Simulation summary

Compound & Symmetry & Method & Optical reflectivity R at 450 nm [%] & Optical reflectivity R at 550 nm [%] & Optical reflectivity R at 633 nm [%] & Optical reflectivity R at 650 nm [%] \\
\hline
SrRh$_{6}$Si$_{3}$As & P$\bar{6}$m2 & r2SCAN & 47 & 53 & 54 & 53 \\
intermetallic ZrAuZnSn & Pmmm & r2SCAN & 51 & 54 & 49 & 49 \\